- V₂CrSi (space group Ama2): DFT (r2SCAN) net magnetization 0.0 μ_B/atom
- SrCuB₃As (space group I4/mmm): DFT (r2SCAN) V/N 14 Å^3/atom
- RhIrO4 (space group P-421m): DFT (r2SCAN) largest site-resolved magnetic moment 0.22 Bohr magnetons, magnetic polarization J 0.00 T, absolute DOS spin polarization at EF 0.00 %, energy advantage of parallel spin alignment over the best alternative arrangement -4 meV per magnetic atom
- VW₂B₆ (space group R3̄m): DFT (r2SCAN) bulk elastic modulus 322 GPa
- ZnAl2GeSb4 (space group I-42m): DFT (r2SCAN) shear modulus μ 32 GPa, elastic modulus (E) 80 GPa
- AlGeS (space group R3̄m): r2SCAN+D4 V/N 22 Å^3/atom
- Ti₄TaS₅ (space group P6̄m2): DFT (PBEsol) shear modulus μ 116 GPa, elastic modulus (E) 283 GPa
- Ni₂GaO₄ (space group Fd3̄m): DFT (r2SCAN) net magnetization 0.4 μ_B/atom
- Na2SrS2 (space group P-3m1): hybrid DFT (HSE06) V/N 25 Å^3/atom
- SbO₂ (space group Fd3̄m): r2SCAN+rVV10 transport spin polarisation Pt (negative for minority spin) 0.00 %, square root of the Fermi-surface average of v_F² 0.89 10⁵ m/s, lowest intraband plasma frequency over all polarization directions 0.48 eV, ρ0λ 203.5 10⁻¹⁶ Ω m², best-axis resistivity scaling figure of merit ρ0 × λ 203.5 10⁻¹⁶ Ω m², resistivity–mean free path product along the least favorable axis 203.5 10⁻¹⁶ Ω m²
- W₃Si₄O₈S₆ (space group C2/m): r2SCAN+rVV10 heat of formation -2.1 eV atom⁻¹
- CoCuBe₄ (space group F4̄3m): DFT (PBEsol) V/N 8 Å^3/atom